Within B3LYP-D4/C-PCM, the first transition state in the aqueous cleavage of the Ge-Ge bond of Ge(GeH3)2(OH)-GeH3 (a cluster model of germanium) by HF (3 further explicit waters, etchant at 1 mol/L, direct path with no adduct; at this point: Ge-F forms, Ge-Ge breaks and 2 H transfers) is found to have a Ge–Ge distance to the leaving group of 3.749 angstrom, an imaginary-mode frequency ν_i (magnitude) of 44 cm^-1, a length of the partially formed Ge-F bond of 1.835 angstrom and an attack angle relative to the bond to the leaving group of 154 deg.

Within scalar-relativistic LDA, an isolated pair of neutral Li and Au atoms (lowest electronic state found, spin-unrestricted) (remark: unlike r2SCAN's) is found to have a difference between the numbers of majority- and minority-spin electrons at 0.3 Å of 0.00.

Within RPBE//r2SCAN+rVV10, the reaction OH(surface) + 1/2 F2(g) → F(surface) + 1/2 O2(g) + 1/2 H2(g) on hydroxylated α-Al2O3(0001), with 15.3 bridging OH per nm², after replacing 10.2 OH per nm² by F (1.37 nm² cell) (remark: not checked against measurements) is found to have an integral reaction energy at this coverage, averaged from zero coverage of -0.98 eV.

An O atom (bonded to 3 Ga; 3.04 Å from the defect) at interstitial H (charge -1; as a hydroxyl; nearest metals Ga at 2.6 Å, Ga at 2.6 Å, Ga at 2.8 Å, Ga at 2.9 Å and Ga at 3.1 Å) in amorphous Ga2O3 was studied in DFT (r2SCAN) (remark: not checked against measurements; a learned potential made the glass; metals trap two of the electrons, and in HSE06 such forms are almost never as stable as charge +1; includes a lasting rearrangement of the glass; without the cell's charged background, about 0.2 eV higher per unit of positive charge; with the core hole its sign may differ), where its initial-state chemical shift of the O 1s binding energy from its mean in the defect-free film equals 0.08 eV and its defect-induced initial-state shift in the O 1s binding energy of the same atom equals -0.03 eV.

Within hybrid DFT (HSE06), interstitial O in amorphous In-Zn-O with an In/Zn atomic ratio of 1/2 (at a site where it rests at charge 0 as a peroxide ion, with O bonded to Zn at 1.97 Å, Zn at 2.08 Å, and O bonded to In at 2.13 Å, In at 2.23 Å, Zn at 2.42 Å, Fermi level at the conduction band minimum, against ½O2) (remark: a learned potential made the glass; not checked against measurements, and a related check on crystals missed; one site in one model) is found to have a defect formation energy E^f[X^q] for q = 0 of 1.14 eV and a defect formation energy E^f[X^q] for q = -2 of 0.36 eV.

An In atom (with a share of the trapped electrons; neighbours O at 2.06, 2.14 and 2.25 Å; nearest metal Ga at 2.68 Å; 2.27 Å from the defect) at an O vacancy (charge 0; the missing O was bonded to 1 In, 1 Ga and 2 Zn; nearest metals Ga at 1.8 Å, In at 2.3 Å, Zn at 2.5 Å, Zn at 2.5 Å and Zn at 3.2 Å) in amorphous InGaZnO₄ (a-InGaZnO₄) was studied in DFT (r2SCAN) (remark: not checked against measurements; a learned potential made the glass; with the core hole its sign may differ), where its initial-state chemical shift of the In 1s binding energy from its mean in the defect-free film equals 0.46 eV and its defect-induced initial-state shift in the In 1s binding energy of the same atom equals 0.77 eV.

gaseous GaFI2 (name: fluorodiiodogallium) was studied in r2SCAN-D4//ωB97X-D3(BJ) (remark: not checked against measurements), where its adiabatic ionization energy equals 9.71 eV and its adiabatic EA equals 2.14 eV.

polar orthorhombic (Pca21) HfO2 with Ca on 3.12% of the cation sites and compensating vacancies on 1.56% of the O sites ((111) film at -1% biaxial strain, one quasi-random Hf31CaO63 cell, single domain, axis 1 the long one and 3 along the polarization as counted from fluorite) was studied in DFT (r2SCAN) (remark: not checked against measurements), where its clamped-film piezoelectric coefficient d33,f along the film normal equals -2.66 pm/V.

the He + S system (two neutral atoms in free space) (lowest potential curve found, separated-atom asymptote set to zero) was studied in scalar-relativistic ωB97M-V (remark: not checked against measurements), where its energy relative to the separated atoms at R = 2 Å equals 0.549 eV, its energy relative to the separated atoms at R = 2.2 Å equals 0.269 eV, its energy relative to the separated atoms at R = 2.4 Å equals 0.126 eV, its energy relative to the separated atoms at R = 2.6 Å equals 0.056 eV and its energy relative to the separated atoms at R = 2.8 Å equals 0.024 eV.

the process e⁻ + BH(AsH₃) → B(AsH₃)⁻ + H (DEA, gas phase, product anion as loosely associated fragments) was studied in B2GP-PLYP-D3(BJ)//ωB97X-D3(BJ) (remark: not checked against measurements; a ground state's spin is unsure; a species has a lower, rearranged form; the neutral has a lower form), where its thermochemical threshold E_th(0 K) equals 2.74 eV.

Within CCSD(T)//ωB97X-D3(BJ), the gas-phase dissociative electron attachment e⁻ + BMe3(PH3) → BMe2(PH3)⁻ + CH3 (remark: not checked against measurements) is found to have a thermochemical threshold E_th(0 K) of 3.13 eV.

A C atom (bonded to 3 H and N; one of 8 alike) of intact adsorbed Hf(NMe2)4 on hydroxylated (1̄11) surface of monoclinic HfO₂ with 2.3 terminal and 2.3 bridging OH groups per nm² (θ = 0.76 nm⁻²) was studied in PBEsol ΔSCF on r2SCAN+rVV10 geometries (remark: its lab check passed, but had no case like this; at best metastable, as a reacted form is lower), where its carbon 1s ionisation energy referred to the adsorbate-free surface's vacuum level after calibration against a single measured line equals 290.20 eV.

A vacancy of In next to a vacancy of O in bixbyite In2O3 (Ia-3) (charge 0, spin 1/2, on the In site with 6 O at a mean 2.19 Å, about C1 symmetry, nucleus: In with 6 O at 2.11 to 2.22 Å, 4.66 Å from the atom with the most spin) was studied in r2SCAN on HSE06 geometries (remark: this charge is never the stable one; the isotropic part lacks core polarization), where its A_iso(¹¹⁵In) equals -23.3 MHz and its ¹¹⁵In dipolar hyperfine coupling T (A∥ = A_iso + 2T) equals 0.92 MHz.

The reaction Si-C + HCl → Si-Cl + H-C of one molecule with one Si-C bond in CH₂-bridged OSG (SiCOH) with CH₂ at 25% of the bridging sites (modeled as Si₃₂C₁₆O₄₈H₃₂) (in the TS for one 1.87 Å bond picked for low TS energy, with 2 O and 2 C on the attacked Si and 2 H and 2 Si on the leaving C, whose other bonds make 109°, 110° and 111° with the reacting bond) was studied in r2SCAN+rVV10 (remark: the glass is a bond-switching model), where its imaginary normal-mode frequency with the remainder of the glass matrix immobilized equals 93 cm^-1, its distance between the attacked Si and the leaving C equals 2.38 angstrom, its internuclear distance r between the attacked silicon and the chlorine of the attacking molecule equals 2.86 angstrom, its r(Cl_mol···H_transferred) equals 2.17 angstrom and its distance between the leaving-group carbon and the transferring hydrogen equals 1.16 angstrom.

Within rev-vdW-DF2//r2SCAN+rVV10, BuSH adsorbed on hydroxylated monoclinic ZrO2(-111), with 4.5 bridging OH per nm² (coverage 0.75 per nm², reacted: split into C4H9S (on Zr) and H (on O), 1 S-H bond opened) (remark: not checked against measurements; other products may be lower) is found to have a reactive adsorption energy E_ads vs. gas-phase adsorbate (more negative = stronger binding) of -1.10 eV.

Within DD-r2SCAN, V_{Zr} in ordered Hf₀.₅Zr₀.₅O₂ (Pc) (net magnetization 1 μB (q = -3), 0 μB (q = -4), metastable geometry for q = -4) (remark: one charge is never the lowest (negative U)) is found to have a mass-weighted displacement ΔQ between charge states -3 and -4 of 3.33 amu^½ Å and a max. atomic displacement, -3/-4 of 0.26 angstrom.